Computed values

formula; symmetry; case; method; remark; result
N6 Nb1 Ti5; C2/m, no. 12; -; r2SCAN; -; density of states within about 0.4 eV of the Fermi energy 0.406 states/eV per atom
orthorhombic dicobalt phosphide; -; -; PBE+rVV10L; doubtful; density of states within about 0.4 eV of the Fermi energy 0.928 states/eV per atom
TiZrN2; P4/mmm; neutral Ti vacancy, 32-atom cell; r2SCAN+rVV10; -; density of states within about 0.4 eV of the Fermi energy 0.399 states/eV per atom
Cu1 P1 Sr1; P63/mmc, no. 194; -; PW91; -; density of states within about 0.4 eV of the Fermi energy 0.134 states/eV per atom
Ti2TaNbC4; P2/m; -; PBE; -; density of states within about 0.4 eV of the Fermi energy 0.323 states/eV per atom
In2PSb; R3m; -; r2SCAN+SOC; -; density of states within about 0.4 eV of the Fermi energy 0.041 states/eV per atom
WSi2; Immm; In substituting for Si, under -0.5% of biaxial strain in the (100) plane, 1 in 18; PBEsol; -; density of states within about 0.4 eV of the Fermi energy 0.168 states/eV per atom
SrRuO3 (SRO); Cmcm, no. 63; N-on-O substitution (5-fold site), 5.56% N doping; PBE; -; density of states within about 0.4 eV of the Fermi energy 0.623 states/eV per atom
Ge2 Si4 W3; Fmm2, no. 42; neutral Si vacancy (next to 4 Ge, 1 Si and 5 W), 27-atom supercell; LDA; -; density of states within about 0.4 eV of the Fermi energy 0.346 states/eV per atom
W2Ge3; I4/mmm; neutral Ge vacancy (14-fold site), 25-atom cell; SCAN; -; density of states within about 0.4 eV of the Fermi energy 0.551 states/eV per atom
bcc indium; -; -; PBEsol; doubtful; density of states within about 0.4 eV of the Fermi energy 0.531 states/eV per atom
S3 Te1; Im-3m, no. 229; Se-on-Te substitution, 1/8 substitution; AM05; -; density of states within about 0.4 eV of the Fermi energy 0.568 states/eV per atom
As1 Si1 Ta1; P4/nmm, no. 129; Nb-on-Ta substitution, 1/8 substitution; PBEsol; -; density of states within about 0.4 eV of the Fermi energy 0.241 states/eV per atom
Mo1 Nb1 O8 V1 W1; Pmmm, no. 47; -; PBE; doubtful; density of states within about 0.4 eV of the Fermi energy 0.563 states/eV per atom
ordered Ta0.5Nb0.5C; P3m1, no. 156; -; PBEsol; -; density of states within about 0.4 eV of the Fermi energy 0.768 states/eV per atom
H-phase Ti2AlN; -; -; LDA; -; density of states within about 0.4 eV of the Fermi energy 0.448 states/eV per atom
C49 zirconium disilicide; -; Ge-on-Si substitution (next to 4 Si and 4 Zr), 5% Ge doping; PBEsol; -; density of states within about 0.4 eV of the Fermi energy 0.256 states/eV per atom
ordered Si0.125Ge0.875; Cm, no. 8; neutral Ge vacancy (site 6 of 7), 32-atom supercell; MS2; -; density of states within about 0.4 eV of the Fermi energy 0.138 states/eV per atom
Pd1 Si2 Ti1; Pmn21, no. 31; neutral Ti vacancy, 32-atom supercell; PBEsol; -; density of states within about 0.4 eV of the Fermi energy 0.444 states/eV per atom
B2 Ir3 Th1; P6/mmm, no. 191; -; PBEsol; -; density of states within about 0.4 eV of the Fermi energy 0.392 states/eV per atom
O6 Ru1 Sr2 Zr1; I4/m, no. 87; -; MS2; -; "density of states within about 0.4 eV of the Fermi energy 0.251 states/eV per atom; electron spin polarization in an energy window around E_F -97.37 %; maximum site-projected spin moment 1.417 Bohr magnetons"
Al1 In6; C2/m, no. 12; neutral Al vacancy, 35-atom supercell; PBE; -; density of states within about 0.4 eV of the Fermi energy 0.466 states/eV per atom
Nb2 Si6 Ta1; C222, no. 21; -; PBE; -; "density of states within about 0.4 eV of the Fermi energy 0.315 states/eV per atom; excess enthalpy over a mechanical mixture of P6222 TaSi2 and P6222 NbSi2 -1.324 meV atom⁻¹"
C1 Se1 Ti1 Zr1; R3m, no. 160; -; LDA; -; density of states within about 0.4 eV of the Fermi energy 0.377 states/eV per atom